Simulation summary

We ran HSE06 on r2SCAN geometries on an O vacancy holding one H (charge 0; as H on metal; the missing O was bonded to 2 Ga and 1 Zn; nearest metals Ga at 1.9 Å, Zn at 1.9 Å, Ga at 2.5 Å, Ga at 3.2 Å and In at 3.4 Å) in amorphous InGaZnO_x (In/Ga/Zn molar ratio 1/3/2) (remark: not checked against measurements; a learned potential made the glass; this form is never the stable one in HSE06) and found that its root-mean-square width of the entire electron spin resonance spectrum arising from indium, gallium and hydrogen hyperfine interactions is 227.7 mT, its standard deviation of the full EPR spectrum due to In, Ga and H hyperfine splittings excluding the largest-contributing nucleus is 42.9 mT and its spin PR (fraction of the ~170-atom supercell) is 0.047.
We ran LAK on r2SCAN geometries on an O vacancy (charge +1; the missing O was bonded to 1 In, 1 Ga and 1 Zn; nearest metals In at 1.9 Å, Zn at 2.3 Å, Ga at 2.6 Å, In at 3.0 Å and In at 3.2 Å) in amorphous InGaZnO_x (In/Ga/Zn molar ratio 2/3/1) (remark: not checked against measurements; a learned potential made the glass; this form is never the stable one in HSE06) and found that its root-mean-square width of the entire electron spin resonance spectrum arising from indium, gallium and hydrogen hyperfine interactions is 709.8 mT, its standard deviation of the full EPR spectrum due to In, Ga and H hyperfine splittings excluding the largest-contributing nucleus is 10.8 mT and its spin PR (fraction of the ~170-atom supercell) is 0.024.